Computed values

hybrid DFT (HSE06) predicts that a vacant gallium site in zinc-blende GaAs [F-43m] (charge -1, spin 1, about C3v symmetry, nucleus: As with 4 Ga at 2.45 to 2.48 Å, 4.13 Å from the atom with the most spin, mean of 6 alike) (remark: probably depends on the cell's size; the isotropic part lacks core polarization; in a test radical the isotropic part was over 25% off the all-electron value) has an arsenic-75 hyperfine tensor eigenvalue with the smallest absolute value of -0.06 MHz, an intermediate-magnitude principal value of the ⁷⁵As hyperfine tensor of -0.46 MHz and an arsenic-75 hyperfine tensor eigenvalue with the largest absolute value of 25.6 MHz.